[PBE0-D3(BJ)//ωB97X-D3(BJ)] gas-phase bond fission of TaOF3 yielding TaF3 + O (remark: not checked against measurements): bond strength (BDE, 0 K) = 7.90 eV
[PBE0-D3(BJ)//ωB97X-D3(BJ)] the gas-phase dissociation N2H4 → NH2 + NH2, parent molecule: hydrazine (remark: not checked against measurements): bond strength (BDE, 0 K) = 2.71 eV
[B2GP-PLYP-D3(BJ)//ωB97X-D3(BJ)] gas-phase bond fission of BrCN yielding CBr + N, parent molecule: cyanogen bromide (remark: not checked against measurements): bond strength (BDE, 0 K) = 8.06 eV
[CCSD(T)//ωB97X-D3(BJ)] gas-phase bond fission of SiCl3(OSiH3) yielding SiCl2(OSiH3) + Cl (remark: not checked against measurements): bond strength (BDE, 0 K) = 4.83 eV
[PBE0-D3(BJ)//ωB97X-D3(BJ)] cleavage of the SbCl2–NCO bond in gas-phase SbCl2(NCO) (remark: not checked against measurements): bond strength (BDE, 0 K) = 3.32 eV
[PBE0-D3(BJ)//ωB97X-D3(BJ)] the gas-phase dissociation SiHEt2 → SiHEt + C2H5 (remark: not checked against measurements): bond strength (BDE, 0 K) = 2.64 eV
[r2SCAN-D4//ωB97X-D3(BJ)] the gas-phase dissociation TaEtCl3 → TaEtCl2 + Cl (remark: not checked against measurements; a ground state's spin is unsure): bond strength (BDE, 0 K) = 4.74 eV
[B2GP-PLYP-D3(BJ)//ωB97X-D3(BJ)] the gas-phase dissociation InMe(CF3) → InMe + CF3 (remark: not checked against measurements): bond strength (BDE, 0 K) = 1.10 eV
[CCSD(T)//ωB97X-D3(BJ)] gas-phase bond fission of RhCl(CO) yielding Rh(CO) + Cl (remark: not checked against measurements; a ground state's spin is unsure): bond strength (BDE, 0 K) = 3.28 eV
[PBE0-D3(BJ)//ωB97X-D3(BJ)] gas-phase bond fission of HfOI yielding HfI + O (remark: not checked against measurements): bond strength (BDE, 0 K) = 7.68 eV
[B2GP-PLYP-D3(BJ)//ωB97X-D3(BJ)] gas-phase dissociation SnCl2(NEt2) → SnCl(NEt2) + Cl (remark: not checked against measurements): bond strength (BDE, 0 K) = 2.13 eV
[PBE0-D3(BJ)//ωB97X-D3(BJ)] the gas-phase dissociation Si(NMe2)3(OEt) → Si(NMe2)3 + OEt (remark: not checked against measurements; a structure keeps a stray imaginary mode): bond strength (BDE, 0 K) = 4.85 eV
[ωB97M-V//ωB97X-D3(BJ)] cleavage of the GeCl(OH)–OH bond in gas-phase GeCl(OH)2 (remark: not checked against measurements): bond strength (BDE, 0 K) = 2.00 eV
[CCSD(T)//ωB97X-D3(BJ)] gas-phase bond fission of TiCl2(NH2) yielding TiCl(NH2) + Cl (remark: not checked against measurements): bond strength (BDE, 0 K) = 4.95 eV
[ωB97M-V//ωB97X-D3(BJ)] gas-phase dissociation Ru(acac)2(CO)2 → Ru(acac)(CO)2 + acac, acac: acetylacetonato (remark: not checked against measurements): bond strength (BDE, 0 K) = 3.19 eV
[ωB97M-V//ωB97X-D3(BJ)] gas-phase dissociation HfCl3(NEt2) → HfCl2(NEt2) + Cl (remark: not checked against measurements): bond strength (BDE, 0 K) = 5.35 eV
[CCSD(T)//ωB97X-D3(BJ)] cleavage of the MoCl2–NH2 bond in gas-phase MoCl2(NH2) (remark: not checked against measurements): bond strength (BDE, 0 K) = 3.69 eV
[ωB97M-V//ωB97X-D3(BJ)] the gas-phase dissociation MoSF2 → MoSF + F (remark: not checked against measurements): bond strength (BDE, 0 K) = 5.32 eV
[B2GP-PLYP-D3(BJ)//ωB97X-D3(BJ)] gas-phase dissociation Sn(O)Me2 → SnMe2 + O (remark: not checked against measurements): bond strength (BDE, 0 K) = 3.67 eV
[CCSD(T)//ωB97X-D3(BJ)] gas-phase dissociation Al(allyl)2 → Al(allyl) + allyl (remark: not checked against measurements): bond strength (BDE, 0 K) = 1.17 eV
[PBE0-D3(BJ)//ωB97X-D3(BJ)] the gas-phase dissociation TiCp(OH) → Ti(OH) + Cp (remark: not checked against measurements; a ground state's spin is unsure): bond strength (BDE, 0 K) = 4.44 eV
[ωB97M-V//ωB97X-D3(BJ)] gas-phase bond fission of GeCl3(NiPr2) yielding GeCl2(NiPr2) + Cl (remark: not checked against measurements): bond strength (BDE, 0 K) = 3.81 eV
[r2SCAN-D4//ωB97X-D3(BJ)] gas-phase dissociation PhNMe2 → Ph + NMe2, parent molecule: N,N-dimethylaniline (remark: not checked against measurements): bond strength (BDE, 0 K) = 3.65 eV
[CCSD(T)//ωB97X-D3(BJ)] gas-phase dissociation Ge(O)Me → GeO + CH3 (remark: not checked against measurements): bond strength (BDE, 0 K) = 0.45 eV
[ωB97M-V//ωB97X-D3(BJ)] gas-phase dissociation HfCpMe → HfMe + Cp (remark: not checked against measurements; spin-contaminated): bond strength (BDE, 0 K) = 4.36 eV
[ωB97M-V//ωB97X-D3(BJ)] the gas-phase dissociation SnMe3(OSiH3) → SnMe3 + SiH3O (remark: not checked against measurements): bond strength (BDE, 0 K) = 4.37 eV
[ωB97M-V//ωB97X-D3(BJ)] gas-phase bond fission of ReO2(NH2) yielding ReO(NH2) + O (remark: not checked against measurements): bond strength (BDE, 0 K) = 7.05 eV
[PBE0-D3(BJ)//ωB97X-D3(BJ)] gas-phase dissociation RhMeCl2 → RhCl2 + CH3 (remark: not checked against measurements; a ground state's spin is unsure): bond strength (BDE, 0 K) = 1.94 eV
[CCSD(T)//ωB97X-D3(BJ)] gas-phase bond fission of SbHBr yielding SbBr + H (remark: not checked against measurements): bond strength (BDE, 0 K) = 2.47 eV
[r2SCAN-D4//ωB97X-D3(BJ)] gas-phase dissociation WEtCl5 → WCl5 + C2H5 (remark: not checked against measurements): bond strength (BDE, 0 K) = 0.93 eV
[B2GP-PLYP-D3(BJ)//ωB97X-D3(BJ)] gas-phase dissociation InMe2(NSi2H6) → InMe2 + NSi2H6 (remark: not checked against measurements): bond strength (BDE, 0 K) = 3.82 eV
[ωB97M-V//ωB97X-D3(BJ)] cleavage of the Ta(SH)2–SH bond in gas-phase Ta(SH)3 (remark: not checked against measurements; a ground state's spin is unsure; the neutral has a lower form): bond strength (BDE, 0 K) = 3.78 eV